Simulation summary

compound & symmetry & case & theory & remark & result \\
\hline
TiO(C3H2O4)(OH)2²⁻ ion in water solution & - & distorted square pyramidal, singlet, ligand bound by 2 carboxyl O; ligand, in any protonation state: malonate & B3LYP-D4/C-PCM with no outer waters & - & minimum Ti–O_carboxyl bond distance 2.058 Å; longest Ti–O coordination bond length to a carboxyl donor atom 2.091 Å; Ti–O bond length for the oxo ligand 1.673 Å; shortest Ti–O(hydroxide) distance 1.914 Å; maximum Ti–O bond length to a hydroxide ligand 1.933 Å \\
aluminum antimonide & F-43m & Ca substituting for Al at an intrinsic stacking fault (ISF) on (111), in the q = -1 charge state & PBEsol on rescaled r2SCAN geometries (VASP) & not checked against measurements; uncertain by about 0.005 eV from the potential step across the fault & dopant segregation energy at the site closest to the fault plane, taken from the side of the polar fault with the lower dopant energy, negative values meaning segregation is favored -0.112 eV \\
elementary step *H2 → 2 *H on Rh(111) in the presence of 2.5 adsorbed EtCp per nm² & - & cell cross-section 1.57 nm^2 & rev-vdW-DF2 & this method missed its lab check on clean surfaces' barriers; an adsorbed state may be short-lived; it may split as it lands & transition-state energy relative to the adsorbed reactant 0.01 eV \\
diamond cubic silicon & - & B_Si–In_Si pair, charge -1, spin 1/2, about C3v symmetry, nucleus: Si with 4 Si at 2.36 to 2.39 Å, 3.54 Å from the atom with the most spin, mean of 3 alike & DD-PBE0 on HSE06 geometries & - & atomic spin population (Voronoi partitioning) 0.044 electrons \\
reaction Ni(dmap)2(g) + SiH2Cl2(g) → NiSi(s) + 2 CH3N(CH3)CH2C(CH3)O(g) + H2(g) + 2 HCl(g) & - & dmap: 1-dimethylamino-2-propoxide & CCSD(T) with measured sublimation enthalpies and rev-vdW-DF2's formation energy of the solid & - & 298 K reaction enthalpy 1.73 eV \\
Hf2Ge & I4/mcm & r2SCAN-optimized geometry & r2SCAN & - & ρλ along the a axis at constant λ 30.2 ×10⁻¹⁶ Ω m²; product of bulk resistivity and electron mean free path for current along c, with constant mean free path 10.9 ×10⁻¹⁶ Ω m²; ρ×λ figure of merit (constant mean free path, from the isotropic average of the conductivity tensor) 19.0 ×10⁻¹⁶ Ω m² \\
bare Mo(110) & - & reaction H2 → H* + H*, 1.12 nm² cell, gas at 10 Pa & transition-state theory on optB88-vdW//r2SCAN+rVV10 & r2SCAN+rVV10 missed its lab check on barriers & log10 of the surface reaction rate constant relative to the adsorbed state, k in s⁻¹, T = 250 °C 12.7; log10(k_rev/s⁻¹) at 250 °C 4.1; log10 of the fraction of impinging molecules that react at 250 °C 0.0 \\
Al substituting for Ni at the coincidence interface of NiAl(110) with Si-terminated 3C-SiC(111) & - & antisite coverage of 1 per 1.16 nm², lattice matching 10:14 (surface cells), θ = 10.9°, ε(SiC) = 1.4%, -0.6% & r2SCAN & not checked against measurements; an idealized interface, with no sites tried inside the SiC; a lower, rearranged form isn't counted; a lower, rearranged form on a fracture surface isn't counted & free-surface segregation energy of an antisite atom from a substitutional site in bulk NiAl to the NiAl fracture surface (negative if bound) -1.21 eV \\
polar orthorhombic (Pca21) HfO2 with Ca on 3.12% of the cation sites and compensating vacancies on 1.56% of the O sites & - & (001) thin film, in-plane biaxial strain -3%, one Hf31CaO63 quasirandom supercell, homogeneous ferroelectric switching with the path passing through the tetragonal polymorph & LDA & the same calculation in r2SCAN+rVV10 missed its lab check; real films switch at far lower fields & intrinsic coercive field from max. dE/dP along the path, forward switching 14.2 MV/cm; backward intrinsic coercive field (maximum-slope estimate from the switching path) 11.9 MV/cm \\
Si–O bond-breaking reaction between HF and the borosilicate glass model anion Si(OH)3-OB(OH)3⁻ under aqueous conditions & - & 3 additional explicit water molecules, 1 M etchant, associative pathway, not the lowest path found & r2SCAN-D4/SMD//B3LYP-D4 & this method missed its lab check & Gibbs energy of activation at 25 °C taken as the largest increase from the reactants or any preceding minimum 60.4 kJ/mol \\
aqueous conversion of [Fe(C2H4NO2)(H2O)4]⁺ (octahedral, quintet, ligand bound by 1 amine N and 1 carboxyl O) to [Fe(C2H4NO2)(H2O)3]⁺ (trigonal bipyramidal, quintet, ligand bound by 1 amine N and 1 carboxyl O) & - & balanced by liquid water; ligand, in any protonation state: glycinate & ωB97M-V/SMD//B3LYP-D4 with no outer waters & not checked against measurements & change in standard Gibbs free energy at 25 °C 14.7 kJ/mol \\
gas-phase dissociative ionization e⁻ + SnF4(NCMe) → SnF4 + MeCN⁺ + 2 e⁻ & - & NCMe: acetonitrile & ωB97M-V//ωB97X-D3(BJ) & not checked against measurements & 0 K thermochemical limit for the reaction 12.63 eV \\
the gas-phase reaction WF6 + SiH4 → WHF5 + SiH3F & - & - & transition-state theory on CCSD(T)//PBE0-D3(BJ) & not checked against measurements & log10 of the rate per molecule in s⁻¹ at a co-reactant partial pressure of 100 Pa and 200 °C -9.8; log10 of the rate per molecule in s⁻¹ at a co-reactant partial pressure of 100 Pa and 300 °C -7.5; log10 of the rate per molecule in s⁻¹ at a co-reactant partial pressure of 100 Pa and 400 °C -5.9 \\
methylated a-SiO2 slab modeling SiOCH, bearing 2.8 Si-CH3 groups and 1.4 OH groups per nm² & - & reaction RuCpEt(CO)2 → Ru(C5H5)Et(CO)* + CO (RuCpEt(CO)2 = dicarbonyl(cyclopentadienyl)(ethyl)ruthenium) at a full inhibitor layer of (dimethylamino)trimethylsilane (bound by SiMe3(NMe2) + H* → SiC3H9* + C2H7N; 0.7 per nm²), simulation cell cross-section 1.45 nm² & rev-vdW-DF2//r2SCAN+rVV10 & not checked against measurements; one patch of a glass that a learned potential made; the separated products may be too high; the slab may have a lower form & overall energy change of reaction from isolated reactants to isolated products 1.82 eV \\
reaction Ru(C6H6)(chd)* → Ru(C6H6)* + chd* on Ru(0001) precovered with 10.1 H per nm² & - & 1.59 nm² cell, chd: 1,3-cyclohexadiene & r2SCAN+rVV10//rev-vdW-DF2 & the same calculation in rev-vdW-DF2 missed its lab check on clean surfaces' barriers; the search may have missed a lower arrangement of the layer; only an estimate, as no saddle converged & transition-state energy relative to the adsorbed reactant 5.70 eV; transition-state energy referenced to the vapour-phase reactant 3.87 eV \\
the gas-phase dissociative electron attachment e⁻ + AlH(vinyl) → Al(vinyl)⁻ + H & - & - & PBE0-D3(BJ)//ωB97X-D3(BJ) & not checked against measurements & 0 K thermochemical limit for the reaction 1.72 eV \\